Calculated properties

surface step CCHO* + O* → CCO* + OH* on the (10-11) face of ruthenium by rev-vdW-DF2 (remark: not checked against measurements) → reaction energy E_rxn, non-interacting separate adsorbates 0.29 eV